{"compound": "PtIn", "space_group": "C2/m", "system": "(511̄) facet, PtIn₂-terminated, with Pt beneath", "method": "r²SCAN", "mean in-plane tensile surface stress [N/m]": 1.7}